1. CsAlC$_{2}$S$_{5}$O [P1]: PBEsol+D3(BJ) volume 20.6 Å^3/atom